Simulation summary

According to HSE06 on r2SCAN geometries, a Ga atom (neighbours O at 1.85, 1.85 and 1.88 Å; nearest metal Ga at 2.78 Å; 1.86 Å from the defect) with the most spin in its sphere at an O vacancy holding one H (charge 0; as H on metal; the missing O was bonded to 1 Ga and 2 Zn; nearest metals Zn at 1.8 Å, Ga at 1.9 Å, Zn at 2.0 Å, Zn at 2.7 Å and Zn at 3.3 Å) in amorphous-phase InGaZnO4 (remark: a learned potential made the glass; it may ionize in a larger cell; this form is never the stable one in HSE06) has a s-projected atomic spin population (PAW sphere) of 0.132 electrons, an on-site p spin magnetisation within the PAW radius of 0.126 electrons and a net spin of d character in the atom's projector augmented-wave sphere of 0.007 electrons.